Simulation summary

formula; symmetry; method; result
Zr3TiMn8; P3m1; r²SCAN; "elastic constant C11 196 GPa; elastic constant C12 29.6 GPa; elastic constant C13 27.2 GPa; elastic constant C33 197 GPa; elastic constant C44 77.1 GPa; elastic constant C14 -1.0 GPa"
C18H18N8NiO2; P-1; r²SCAN+rVV10; "elastic constant C11 29.7 GPa; elastic constant C12 12.5 GPa; elastic constant C13 18.5 GPa; elastic constant C22 18.3 GPa; elastic constant C23 12.5 GPa; elastic constant C33 28.9 GPa"
Nb4V2Si5; Ibam; r²SCAN; "elastic constant C44 110 GPa; elastic constant C55 133 GPa; elastic constant C66 126 GPa"
MgAlCrO4; Imma; r²SCAN+U; "elastic constant C11 339 GPa; elastic constant C12 86.8 GPa; elastic constant C13 147 GPa; elastic constant C22 320 GPa; elastic constant C23 163 GPa; elastic constant C33 289 GPa"
Sn2SeS3; Pmn2_1; r²SCAN+rVV10; "elastic constant C11 127 GPa; elastic constant C12 34.0 GPa; elastic constant C13 10.6 GPa; elastic constant C22 128 GPa; elastic constant C23 10.7 GPa; elastic constant C33 27.9 GPa"
C18H32Cl2N2O4; P-1; r²SCAN+rVV10; "elastic constant C11 18.9 GPa; elastic constant C12 11.3 GPa; elastic constant C13 7.8 GPa; elastic constant C22 20.6 GPa; elastic constant C23 10.0 GPa; elastic constant C33 21.9 GPa"
La4NiCo3O12; P-1; r²SCAN+U; "elastic constant C44 84.1 GPa; elastic constant C55 69.0 GPa; elastic constant C66 80.3 GPa; elastic constant C14 11.5 GPa; elastic constant C15 -7.8 GPa; elastic constant C16 5.2 GPa"
La2YScBi4; P2/m; r²SCAN+rVV10; "elastic constant C44 46.9 GPa; elastic constant C55 46.1 GPa; elastic constant C66 33.2 GPa; elastic constant C15 -17.6 GPa; elastic constant C25 18.0 GPa; elastic constant C35 -0.1 GPa"
Ge3SbSe6; P21/m; r²SCAN+rVV10; "elastic constant C11 38.8 GPa; elastic constant C12 20.8 GPa; elastic constant C13 16.2 GPa; elastic constant C22 97.7 GPa; elastic constant C23 16.0 GPa; elastic constant C33 21.0 GPa"
TaVGe4; C2/m; r²SCAN; "elastic constant C44 162 GPa; elastic constant C55 131 GPa; elastic constant C66 157 GPa; elastic constant C15 -14.7 GPa; elastic constant C25 -16.3 GPa; elastic constant C35 40.0 GPa"
Sr2LaIn2Sb4; C2/m; r²SCAN+rVV10; "elastic constant C11 57.5 GPa; elastic constant C12 17.1 GPa; elastic constant C13 19.5 GPa; elastic constant C22 53.2 GPa; elastic constant C23 36.6 GPa; elastic constant C33 54.0 GPa"
La5Ni2Al3; Cmcm; r²SCAN; "elastic constant C11 104 GPa; elastic constant C12 28.9 GPa; elastic constant C13 33.7 GPa; elastic constant C22 87.0 GPa; elastic constant C23 41.0 GPa; elastic constant C33 75.1 GPa"
Ti3AgC; Pm-3m; r²SCAN; "elastic constant C11 352 GPa; elastic constant C12 71.0 GPa; elastic constant C44 101 GPa"
Y2ScMg8; C2/m; r²SCAN; "elastic constant C44 34.6 GPa; elastic constant C55 11.7 GPa; elastic constant C66 30.6 GPa; elastic constant C15 -19.7 GPa; elastic constant C25 5.4 GPa; elastic constant C35 16.3 GPa"
HfTe3; P2_1/m; r²SCAN+rVV10; elastic constant C46 0.0 GPa
Y3AsTe2; Immm; r²SCAN+rVV10; "elastic constant C11 121 GPa; elastic constant C12 20.8 GPa; elastic constant C13 64.9 GPa; elastic constant C22 180 GPa; elastic constant C23 26.8 GPa; elastic constant C33 112 GPa"
MgSb2S4; C2/m; r²SCAN+rVV10; elastic constant C46 1.0 GPa
Sr2Pb3O8; C2/m; r²SCAN; "elastic constant C11 134 GPa; elastic constant C12 52.2 GPa; elastic constant C13 65.8 GPa; elastic constant C22 165 GPa; elastic constant C23 89.9 GPa; elastic constant C33 146 GPa"
Sr5Bi2O2; P4/mmm; r²SCAN+rVV10; "elastic constant C11 76.4 GPa; elastic constant C12 48.8 GPa; elastic constant C13 22.1 GPa; elastic constant C33 90.2 GPa; elastic constant C44 27.6 GPa; elastic constant C66 43.9 GPa"
fergusonite SmNbO4; -; r²SCAN; "elastic constant C11 214 GPa; elastic constant C12 66.2 GPa; elastic constant C13 138 GPa; elastic constant C22 214 GPa; elastic constant C23 99.0 GPa; elastic constant C33 273 GPa"
Mg3Zn2Ga2; Immm; r²SCAN; "elastic constant C11 67.0 GPa; elastic constant C12 30.3 GPa; elastic constant C13 41.3 GPa; elastic constant C22 147 GPa; elastic constant C23 37.5 GPa; elastic constant C33 126 GPa"
SnP2O7; P-1; r²SCAN; "elastic constant C45 6.2 GPa; elastic constant C46 7.2 GPa; elastic constant C56 -13.8 GPa"
AgSbSe2; C2/c; r²SCAN+rVV10; "elastic constant C11 46.0 GPa; elastic constant C12 17.1 GPa; elastic constant C13 33.1 GPa; elastic constant C22 23.8 GPa; elastic constant C23 19.7 GPa; elastic constant C33 64.6 GPa"
Hf2V2C3; C2/m; r²SCAN; "elastic constant C11 380 GPa; elastic constant C12 126 GPa; elastic constant C13 146 GPa; elastic constant C22 442 GPa; elastic constant C23 76.6 GPa; elastic constant C33 423 GPa"